Simulation summary

## a-InGaZnO (In:Ga:Zn = 1:4:1) with one O atom replaced by N, O site originally coordinated by three Ga at 1.80, 1.81 and 2.03 Å, Fermi level at the CBM, relative to ½N$_{2}$ and ½O$_{2}$
HISS results
remark: a learned potential made the glass; not checked against measurements, and a related check on crystals missed; one site in one model
formation energy (charge -1): 3.94 eV

## Al(N(CH3)2)Cp adsorbed on Al-terminated RuAl(100)
optB88-vdW//rev-vdW-DF2 results
remark: the same calculation in rev-vdW-DF2 missed its lab check
formation energy (against Al(s), CH4(g), NH3(g) and H2(g)): 5.55 eV

## SiH$_{2}$SiH$_{2}$ on Si-terminated TaSi$_{2}$(10$\bar{1}$2)
RPBE//rev-vdW-DF2 results
remark: the same calculation in rev-vdW-DF2 missed its lab check; an adsorbate has partly split
formation energy (against SiH4(g) and H2(g)): -0.74 eV

## SiBr3 adsorbed on Si-terminated HfSi(210) (axes b < c < a)
RPBE//rev-vdW-DF2 results
remark: the same calculation in rev-vdW-DF2 missed its lab check
formation energy (against HBr(g), SiH4(g) and H2(g)): -3.15 eV

## Al/Rh-terminated RhAl(110) with adsorbed Rh(C$_{2}$H$_{5}$)F$_{2}$
rev-vdW-DF2 results
remark: this method missed its lab check
formation energy (against Rh(s), CH4(g), HF(g) and H2(g)): 0.61 eV

## CH$_{3}$CH(CH$_{3}$)N adsorbed on the Ni(111) surface
RPBE//rev-vdW-DF2 results
remark: the same calculation in rev-vdW-DF2 missed its lab check
formation energy (against CH4(g), NH3(g) and H2(g)): 2.75 eV

## CF$_{3}$C(O)CC(O)CFO adsorbed on the Cu(111) surface
rev-vdW-DF2 results
remark: this method missed its lab check
formation energy (against H2O(g), CH4(g), HF(g) and H2(g)): 9.98 eV

## CHCHCH adsorbed on Ni-terminated δ-Ni2Si(100) (axes b < a < c)
r2SCAN+rVV10//rev-vdW-DF2 results
remark: the same calculation in rev-vdW-DF2 missed its lab check
formation energy (against CH4(g) and H2(g)): 3.37 eV

## F interstitial in amorphous In-Ga-Zn-O (In:Ga:Zn = 3:1:2), site of a twofold-coordinated fluoride anion at charge -1, F–In distances of 2.17 and 2.26 Å, Fermi energy at the conduction band edge, with respect to ½F$_{2}$
HISS results
remark: a learned potential made the glass; not checked against measurements; one site in one model
formation energy (charge -1): -4.40 eV

## a-InGaZnO (In:Ga:Zn = 2:2:1) with one O atom replaced by F, averaged over sites, Fermi level at E$_{C}$, chemical potentials from ½F$_{2}$ and ½O$_{2}$
HISS results
remark: a learned potential made the glass; not checked against measurements; some sites trap no further electrons; some of its traps are shallow in r2SCAN, and may ionise in a larger cell
formation energy (charge -1): 0.25 eV

## F-precovered Ir(111) (9.7 F per nm²) with adsorbed NH$_{2}$, surface cell area 1.03 nm²
RPBE//rev-vdW-DF2 results
remark: the same calculation in rev-vdW-DF2 missed its lab check on clean surfaces
formation energy (against NH3(g) and H2(g)): -0.36 eV
change in adsorption energy from the clean surface (positive if weaker): -0.44 eV

## cyclo[C(C(C)(CH3))CHCC(CH2)CHCH] adsorbed on Ru(0001)
rev-vdW-DF2 results
remark: this method missed its lab check
formation energy (against CH4(g) and H2(g)): 7.99 eV